DFT results

At the HSE06 level, substitutional Cr on the Ti site in anatase (TiO2) (charge 0, spin 1, about C2v symmetry, nucleus: O with 1 Cr at 1.89 Å and 2 Ti at 1.95 to 1.99 Å, 1.89 Å from the atom with the most spin, mean of 2 alike) shows a Fermi contact hyperfine coupling a_iso of ¹⁷O of 4.48 MHz, an anisotropic part b of the ¹⁷O hyperfine interaction (A∥ = a_iso + 2b) of -3.32 MHz, an eQV_zz/h at the ¹⁷O nucleus of -3.41 MHz, a quadrupolar asymmetry parameter ηQ of 0.61, a site spin magnetisation (Voronoi-cell integration) of -0.005 electrons and a Ns↑ − Ns↓ in the atom's PAW sphere of -0.001 electrons.
According to DD-RSH-CAM, substitutional Nb on the Al site in ordered Ga0.75Al0.25P (space group #215) (an ordered alloy) has a ZPL (e⁻ capture at q = +1) of 1.66 eV, a lattice relaxation energy for electron capture by the +1 charge state of 0.14 eV, a mean phonon energy of the q → q − 1 electron-capture transition with q = +1 of 39 meV, a lower limit on the Huang–Rhys factor for electron capture by a center of charge +1 of 3.6, a classical CC-diagram barrier to nonradiative electron trapping by a defect of charge +1 of 4.15 eV and a PL peak position for radiative electron capture by the +1 charge state of 1.52 eV.
According to rev-vdW-DF2, SiI2CH3* dissociation into CH3* and SiI2* on the Si/Ti-terminated Ti5Si3(0001) surface (remark: not checked against measurements; the program warned about an electronic state) has a reaction energy relative to isolated adsorbed species, without coadsorbate interactions of -0.59 eV.
According to HSE06 on r2SCAN geometries, an O atom (bonded to 1 In, 1 Ga and 2 Zn at 1.91 to 2.11 Å) in amorphous In-Ga-Zn oxide (In:Ga:Zn = 1:4:1) (defect-free, quenched sample 7) (remark: such values missed their lab check; a learned potential made the glass) has a ¹⁷O C_Q of -2.04 MHz.
According to r2SCAN+rVV10, a Hf atom (in C6H18HfN3; bonded to 3 N, and to 2 N of the surface) of the adsorbed product of the step N-H* + Hf(NMe2)4 → N-Hf(NMe2)3* + HNMe2 on GaN(10-10), with one NH2 on each top Ga and one H on each top N (coverage 1.01 per nm²) (remark: the product may have lower forms) has a d_min(Hf–N) of 2.05 angstrom, a longest Hf–N bond length of 2.12 angstrom, a min. Hf-N bond length (to surface) of 2.09 angstrom, a length of the longest bond from hafnium to surface nitrogen of 2.40 angstrom and a Δz above the uppermost heavy atom of the adsorbate-free surface of 1.6 angstrom.
According to LDA, an NbOI2-type monolayer of TiOF2 (relaxed from a polar start) (remark: not checked against measurements; the polar form is unstable; another form is lower than the polar one) has an energy of the valence band top measured from the vacuum level above of -8.171 eV and a CBM energy referenced to the top-surface vacuum level of -5.408 eV.
According to r2SCAN+rVV10 + harmonic transition-state theory on rescaled rev-vdW-DF2 geometries and vibrations, outward F diffusion at stepped Ir(211) (the most weakly bound atom of an adsorbed layer of 5.5 F atoms/nm² (4 per cell), with the others left on the surface, from its most stable site up to 2.15 Å deep to that on the surface) (remark: not checked against measurements; a host atom moved far off its site; metastable, as a structure with a displaced host atom lies lower; the saddle leads to a state with a displaced host atom) has a log10 k (k in s⁻¹) at 200 °C of 12.1, a log10 k (k in s⁻¹) at 300 °C of 12.3 and a log10 k (k in s⁻¹) at 400 °C of 12.3.
At the r2SCAN level, an interstitial H atom in hexagonal BN (net spin 1 μB at charge 0 and 0 μB at charge -1) (remark: one charge is never the lowest (negative U)) shows a configuration coordinate displacement ΔQ for the 0/-1 transition of 1.53 amu^½ Å and a largest shift in atomic position between the relaxed 0 and -1 charge states of 0.21 angstrom.
At the r2SCAN with a full core hole level, an O atom (of a hydroxyl; neighbours Ga at 1.87 Å (which has 4 O), Ga at 2.06 Å (5 O); H at 0.972 Å; 0.97 Å from the defect) at interstitial H (charge +1; as a hydroxyl; nearest metals Ga at 2.4 Å, Ga at 2.4 Å, Ga at 2.9 Å, Ga at 3.1 Å and Ga at 3.7 Å) in amorphous Ga-Zn mixed oxide with a molar Ga-to-Zn ratio of 1:1 (remark: such values missed their lab check; a learned potential made the glass) shows an O K-edge absorption onset shift relative to the same atom without the defect of 1.74 eV and a defect-induced shift of the same atom's O K-edge absorption centroid of 0.68 eV.
According to HSE06-D3(BJ)//r2SCAN+rVV10 with a ωB97M-V cluster correction, the etch step (*N)2(*NH)Si(OH) + HF(g) + HF(g) → (*N)(*NH)SiF(OH) + *NH + HF(g) (HF breaking the Si-N back bond (to *N), with a second HF as the proton's relay) on β-Si3N4(0001) with 6.0 OH and 6.0 NH per nm² (1.50 nm² cell) (remark: not checked against measurements; the surface is metastable, as it has a lower form) has an E_coads (both molecules before reaction, negative when bound) of -1.07 eV, an energy of the separated products relative to the separated reactants of -0.02 eV and a reaction energy from separated reactants to adsorbed products of -0.55 eV.
According to PBEsol on HSE06 geometries, a complex of substitutional Ti on the Al site and substitutional Li on the Al site in wurtzite AlN (space group #186) (charge -2, spin 1/2, about Cs symmetry, nucleus: Al with 4 N at 1.83 to 1.90 Å, 2.95 Å from the atom with the most spin, mean of 2 alike) (remark: the isotropic part lacks core polarization) has a ²⁷Al Fermi contact coupling A_iso of 16.2 MHz and a ²⁷Al dipolar hyperfine coupling b (A∥ = a_iso + 2b) of 0.44 MHz.
According to r2SCAN, the Ir-C pair (Ir on Cu's site and interstitial C) in Cu (space group Fm-3m) (108-site supercell, 3.16 Å apart, sharing 3 host neighbours, C beside 6 Cu) has a relaxation volume change ΔV_rel on pairing of -0.4 Å^3, a maximum displacement d_max of the host atoms of 0.13 angstrom, a partial charge on iridium from Bader analysis of -0.66 e, a minimum Ir-Cu distance of 2.53 angstrom, a displacement of Ir from the ideal lattice site of 0.06 angstrom and a partial charge on carbon from Bader analysis of -0.91 e.
At the r2SCAN level, substitutional S on the O site in monoclinic ZrO2 (space group #14) (on the 4e site with 3 Zr + 1 O neighbours at a mean 2.21 Å) shows an off-center displacement of S (charge state +4) of 1.97 angstrom.
At the DD-PBE0 on HSE06 geometries level, a complex of substitutional Mg on the Si site and substitutional B on the Si site in 4H-SiC (4H polytype, charge +1, spin 1, on the quasi-cubic site of Si and the quasi-cubic site of Si, about C1 symmetry, nucleus: Si with 4 C at 1.85 to 1.88 Å, 1.85 Å from the atom with the most spin) shows a site spin magnetisation (Voronoi-cell integration) of 0.000 electrons.
According to harmonic transition-state theory on RPBE//rev-vdW-DF2, the reaction HCHO* → HCO* + H* on Mo(110) precovered with 10.7 F per nm² (1.12 nm² cell) (remark: the layer rearranges into a higher form than its reference, and a lower one may exist; the layer has a lower arrangement that the search missed) has a log10 of the rate constant of the forward reaction in s⁻¹ at 200 °C of 9.1, a log10 of the rate constant of the forward reaction in s⁻¹ at 300 °C of 9.9, a log10 of the rate constant of the forward reaction in s⁻¹ at 400 °C of 10.4 and a log10 of the backward rate constant in site⁻¹ s⁻¹ at 300 °C and unit coverages of 5.1.
At the transition-state theory on r2SCAN+rVV10 level, a single Al adatom on TiN(111) with 1 ML of F occupying the sites of the next N layer (remark: this method missed its lab check on barriers; the adatom is metastable, as it's lower once it enters or rearranges the surface; an idealized termination; only a scale, as the barrier is under 3 kT) shows an adatom hop rate per path along the easy diffusion direction at 100 °C of 1.8e+11 s⁻¹, an adatom hop rate per path along the easy diffusion direction at 250 °C of 4.1e+11 s⁻¹ and an adatom hop rate per path along the easy diffusion direction at 400 °C of 6.5e+11 s⁻¹.